{"compound": "Ni₂Cu", "space_group": "P-3m1", "system": "(0001) biaxial strain, ε = +1.5%", "method": "PET-OMat-S (machine-learned potential)", "energy relative to the unstrained cell [meV/atom]": 5.514, "mean in-plane stress, positive in tension [GPa]": 5.118}
{"compound": "CoSb2-type iridium pernitride", "system": "-1% uniaxial strain parallel to [010]", "method": "PBEsol", "electron effective mass [m_e]": 1.39}
{"compound": "Mg₂AlBiO₆", "space_group": "R3", "method": "HSE06", "electron effective mass [m_e]": 0.43}
{"compound": "ordered Mg₀.₂₅Zn₀.₇₅S₀.₅Se₀.₅", "space_group": "Pmm2", "system": "fixed CdZn₃S₂Se₂ cell", "method": "HSE12s", "elastic Debye temperature [K]": 308.9}
{"compound": "ordered Zr₀.₅Ti₀.₅SiSe", "space_group": "P4mm", "method": "PET-MAD-S 1.6 (machine-learned potential)", "bulk modulus [GPa]": 84}
{"compound": "Cs3Tl2GaO6", "space_group": "C2/m", "method": "r2SCAN", "volume [Å³/atom]": 17.1}
{"compound": "Fe₂Mn", "space_group": "Immm", "method": "r2SCAN", "remark": "not the ground state; doubtful", "lowest optical phonon at the zone centre (negative if imaginary) [cm⁻¹]": 123.9}
{"compound": "Sr₂CdGeN", "space_group": "P2₁/m", "system": "(001) biaxial strain, ε = -3%", "method": "LDA", "density of states within about 0.2 eV of the Fermi level [states/eV per atom]": 0.420}
{"compound": "TiCo₆Ge₅", "space_group": "Cmmm", "method": "HSEsol", "volume [Å³/atom]": 12.0}
{"compound": "CuInSeS", "space_group": "P1", "system": "P1 order with 58% unlike pairs", "method": "r2SCAN", "energy relative to the Cc order [meV/atom]": 33.15}
{"compound": "PbSn₂Mg₂Te₅", "space_group": "I4mm", "method": "r2SCAN", "calculated smallest direct gap [eV]": 0.806}
{"compound": "CoPt₂Ni₅", "space_group": "I4/mmm", "system": "-0.75% uniaxial strain parallel to [001]", "method": "PBEsol", "magnetic moment [μB/atom]": 0.69}